Calculated properties

monoclinic Ag3PtF7 in Cm, neutral V_Ag defect (3-fold site), 33-atom cell by vdW-DF-C09 → total spin magnetic moment of the cell 0.915 Bohr magnetons, maximum local spin moment 0.211 Bohr magnetons
orthorhombic VNbO4 in Pbcn, Ni_V defect, 1 in 8 by GGA-PBEsol → substitutional energy 3.27 eV
MoCu5 in P4/mmm, (110) surface, 9.0 Å film by HSE12s (remark: doubtful) → density of electronic states g(E) within roughly 0.2 eV on either side of the Fermi level 0.359 states/eV per atom
orthorhombic Sc2SbS in Pnma, (001) face, 19.6 Å film by r2SCAN meta-GGA → avg. NN distance r_NN 2.602 angstrom, vertical distance between the film's topmost and bottommost nuclei 18.82 angstrom, minimum nearest-neighbour distance 2.370 angstrom